DFT results

supported Mo_5 cluster on bare TiN(100), no reaction with the surface
functional: RPBE
remark: the same calculation in r2SCAN+rVV10 missed its lab check
energy of the heaped or upright form less the flat-lying form: -0.54 eV